First-principles data

amorphous ternary oxide containing indium and gallium in a mole ratio of 1 to 5, In atom (bonded to 6 O; 2.65 Å from the defect) at interstitial H (charge -1; as a hydroxyl; nearest metals Ga at 2.2 Å, Ga at 2.3 Å, In at 2.7 Å, Ga at 3.3 Å and Ga at 3.6 Å)
functional: DFT (r2SCAN)
remark: not checked against measurements; a learned potential made the glass; the structure isn't a minimum in HSE06; it may ionize in a larger cell; metals trap two of the electrons, and in HSE06 such forms are almost never as stable as charge +1; without the cell's charged background, about 0.2 eV higher per unit of positive charge; with the core hole its sign may differ
initial-state In 1s binding-energy shift (relative to its element's mean in the defect-free film): -0.18 eV
initial-state In 1s binding-energy shift (relative to the same atom without the defect): -0.21 eV

otherwise adsorbate-free Si0.5Ge0.5(001) 2×1 surface, epitaxially strained to Si (−2.0%), reaction CH2* → CH* + H* (decomposition of an adsorbed fragment; the group's H moves to a surface Ge atom that is bonded to its site) bridging neighbouring atoms of two dimers in one row (Si and Si), 2.36 nm² surface cell
functional: r²SCAN+rVV10
remark: this method missed its lab check on barriers; a state with two lone dangling bonds may have a lower, spin-polarized form; may include a dimer's change of tilt; one random arrangement of the alloy; other bonds change too; the path was followed in a higher electronic state
reverse barrier: 1.34 eV

amorphous In-Ga-Zn oxide (In:Ga:Zn = 3:2:1), O atom (bonded to 2 In and 2 Ga; 2.82 Å from the defect) at an O vacancy holding two H (charge 0; as two H on metals; the missing O was bonded to 2 In, 1 Ga and 1 Zn; nearest metals Zn at 1.7 Å, Ga at 2.0 Å, In at 2.8 Å, In at 2.8 Å and In at 3.2 Å)
functional: LAK on r²SCAN geometries
remark: such values missed their lab check; a learned potential made the glass; includes a lasting rearrangement of the glass
quadrupole coupling C_Q of ¹⁷O: 4.76 MHz

amorphous indium gallium zinc oxide with an atomic ratio of In:Ga:Zn = 1:2:1, O atom (bonded to 2 Ga and 1 Zn at 1.88 to 2.01 Å), quenched, defect-free, sample ID 8
functional: HSE06 on r²SCAN geometries
remark: such values missed their lab check; a learned potential made the glass
quadrupole coupling C_Q of ¹⁷O: 5.11 MHz

a 3-atom Nb cluster on Al(111), lowest form found, unreacted with the surface
functional: r²SCAN+rVV10
remark: this method missed its lab check
binding energy per atom against isolated adatoms (positive if bound): 1.41 eV
energy to detach one atom as an isolated adatom: 2.13 eV
energy per atom relative to the bulk metal: 1.70 eV
binding energy per atom against free atoms (positive if bound): 5.06 eV

W(110)/wz-ZnO(0001)/W(110) heterostructure under short-circuit conditions, 8 cation planes thick, bcc W strained to fit the film, single domain, planes counted from the interface that the polarization points away from
functional: r²SCAN+rVV10
remark: not checked against measurements; an interface reacted
out-of-plane polar cation-anion offset in cation plane 7: 0.61 Å
out-of-plane polar cation-anion offset in cation plane 8: 0.10 Å

amorphous ternary oxide containing gallium and zinc in a mole ratio of 1 to 5, O atom (bonded to 4 Zn; 3.13 Å from the defect) at an O vacancy (charge +2; the missing O was bonded to 1 Ga and 3 Zn; nearest metals Zn at 2.3 Å, Zn at 2.4 Å, Zn at 2.5 Å, Ga at 3.1 Å and Zn at 3.4 Å)
functional: LAK on r²SCAN geometries
remark: such values missed their lab check; a learned potential made the glass; includes a lasting rearrangement of the glass; the sign means little, as η is near 1
quadrupole coupling C_Q of ¹⁷O: 1.38 MHz

hydroxylated monoclinic HfO2(-111) with terminal and bridging OH densities of 2.3 and 2.3 nm⁻² respectively, band of the Hf-O stretch of OH bonded to Hf and Zn (one mode per cell) at the reacting site after the step O-H* + ZnEt2 → O-ZnEt* + C2H6, cell area 1.3 nm²
functional: DFT (PBEsol)
remark: not checked against measurements; the product may have lower forms
infrared intensity (per cell, field normal to the surface): 15 km/mol

amorphous ternary oxide containing gallium and zinc in a mole ratio of 2 to 1, O atom (bonded to 3 Ga; 3.00 Å from the defect) at an O vacancy (charge 0; the missing O was bonded to 2 Ga and 1 Zn; nearest metals Ga at 1.2 Å, Ga at 1.5 Å, Zn at 2.7 Å, Ga at 3.5 Å and Zn at 3.6 Å)
functional: HSE06 on r²SCAN geometries
remark: such values missed their lab check; a learned potential made the glass; includes a lasting rearrangement of the glass
quadrupole coupling C_Q of ¹⁷O: 5.80 MHz

alpha-Al2O3 (R-3c), (V(O)–C(Al)) defect complex, M_tot = 0 μ_B at q = +1, M_tot = 1 μ_B at q = 0, metastable state at q = 0
functional: DFT (r2SCAN)
remark: one charge is never the lowest (negative U); such values missed their lab check
relaxation energy (charge +1, from the geometry of charge 0): 1.61 eV
Huang Rhys factor (charge +1, from the geometry of charge 0): 20
effective phonon energy (charge +1, along the +1/0 configuration coordinate): 77 meV
relaxation energy (charge 0, from the geometry of charge +1): 1.57 eV
Huang Rhys factor (charge 0, from the geometry of charge +1): 21
effective phonon energy (charge 0, along the +1/0 configuration coordinate): 66 meV

wurtzite Al0.75Sc0.25N doped with Si (6.25% of cation sites), charge-compensated by cation vacancies (2.08% of cation sites), (0001) layer under equibiaxial strain of +2%, one Al32Sc12Si3N48 special quasi-random cell, domain-wall-free polarity inversion through the h-BN-like layered structure
functional: HSE06 on r²SCAN+rVV10 geometries
remark: not checked against measurements
switching barrier: 171.7 meV per formula unit

β-Si3N4(0001) with 6.0 OH and 6.0 NH per nm², etch step (*N)Si(OH)3 + H2O(g) → *NH + Si(OH)4(g) (H2O breaking the last Si-N back bond; once the site has reacted with 2 H2O), 1.50 nm² cell
functional: r²SCAN+rVV10
remark: the reference surface relaxed to a lower form; the surface is metastable, as it has a lower form; charges from the smooth valence density
Bader charge of the reacting Si atom at the transition state: 3.19 e
Bader charge of the reacting N atom at the transition state: -2.14 e
Bader charge of the reacting O atom at the transition state: -1.38 e
Bader charge of the reacting H atom at the transition state: 0.54 e

substitutional H on an O site in amorphous In-Ga-Sn-Zn oxide, In:Ga:Sn:Zn = 2:1:1:2, mean value over the sites
functional: DFT (r2SCAN)
remark: a learned potential made the glass; not checked against measurements; leaves out levels buried in the valence band, so may be too shallow; some of its traps are shallow in r2SCAN, and may ionise in a larger cell
filled Kohn-Sham defect level relative to the conduction band minimum (charge -1): -0.19 eV

Fe adatom on W(100)
functional: DFT (PBEsol)
remark: the same calculation in r2SCAN+rVV10 missed its lab check on barriers
hopping diffusion barrier in the easiest direction: 1.280 eV
hopping diffusion barrier in the second easiest direction: 1.429 eV

amorphous TiSi2O6, one CO2 molecule, at one cell's lowest site, centred 3.13 Å from the nearest atom of the undisturbed glass, closest contact O to Ti 2.54 Å
functional: rev-vdW-DF2 on r²SCAN+rVV10 geometries
remark: not checked against measurements; a learned potential made the glass; for the intact gas, which may also react with the glass
solution energy (from the free gas, negative if bound): -0.49 eV

W atom inserted into amorphous W50Si20N30, largest-void insertion with ionic relaxation, mean of the per-site values
functional: RPBE on r²SCAN geometries
remark: the same calculation in r2SCAN missed its lab check; a learned potential made the glass; an estimate, as the glass settled further at some sites; other atoms move most in some hops; single hops understate the barrier to diffusion
solution energy at the easiest hop's saddle (against bulk W): 2.35 eV

α-CaF2, (F(i)–V(Ca)) defect complex, -1 charge state, C_3v configuration
functional: HSE06 at r²SCAN's lattice
remark: the structure may be metastable in r2SCAN
bond length F-F (at the defect): 1.377 Å

gas-phase DEA to Ti(allyl)Cl3 giving TiCl3⁻ + allyl
functional: CCSD(T)//ωB97X-D3(BJ)
remark: not checked against measurements; a large triples correction
thermochemical threshold energy at 0 K: 0.07 eV

reaction HCOOH* → HCO* + OH* on Ru(0001) precovered with 1.9 (MeCp) per nm², surface cell area 1.59 nm²
functional: optB88-vdW//rev-vdW-DF2
remark: not checked against measurements; an adsorbed state may be short-lived
reaction energy (each species adsorbed separately): -0.64 eV

a Ga dangling bond (backed by three N) with added NH2 near the interface of Si3N4 on the polar faces of GaN, 0.6 Å into the GaN from interface 1, the Ga face, (0001), of GaN against Si3N4
functional: HISS
remark: one site in one model; shallow levels aren't counted; a lower structure may be missing; its depth differs with its charge
stable charge across the gap of GaN: 0.00 e

α-cristobalite SiO2(101) with 4.9 NH2 per nm², etch step (*O)3SiF + HCl(g) → (*O)2SiClF + *OH (HCl breaking the Si-O back bond), 1.63 nm² surface cell
functional: HSE06-D3(BJ)//r²SCAN+rVV10
remark: not checked against measurements; the surface is metastable, as it has a lower form
reaction energy (from the separated reactants to the product): 0.68 eV
reaction energy (from the separated reactants to the product, at the best site found): 0.09 eV

hydrolytic cleavage of the Si–O bond in aqueous Si(OH)3-OH, 2 additional explicit water molecules, pure water, associative mechanism
functional: r²SCAN-D4/SMD//B3LYP-D4
remark: this method missed its lab check; in ωB97M-V/SMD it lies below a neighboring minimum, so is no barrier from that side
Gibbs energy of the first transition state relative to the separated reactants (Si-O forms and 2 H transfers, 25 °C): 77.8 kJ/mol
Gibbs energy of the second transition state relative to the separated reactants (Si-O breaks and 2 H transfers, 25 °C): 78.4 kJ/mol

C2H6 on clean Cu(100), coverage 0.99 × 10¹⁴ cm⁻², molecular state
functional: rev-vdW-DF2
remark: the same calculation in r2SCAN+rVV10 missed its lab check
adsorption energy (negative if bound): -0.22 eV

Si in fcc Rh: grain-boundary diffusion, Σ9 (221)[1-10] symmetric tilt
functional: RPBE
remark: the same calculation in r2SCAN missed its lab check
energy of the substitutional Si above the most stable state of Si there: 0.00 eV
energy of the pair of substitutional Si and a vacancy on Rh sites above the most stable state of Si there: 1.10 eV
energy of the Si interstitial or interstitialcy above the most stable state of Si there: 0.01 eV